DFT results

gas-phase dissociative ionization e⁻ + Ga(OEt)2 → Ga(OEt)⁺ + OEt + 2 e⁻ by PBE0-D3(BJ)//ωB97X-D3(BJ) (remark: not checked against measurements; a structure keeps a stray imaginary mode) -> thermochemical onset at 0 K 10.14 eV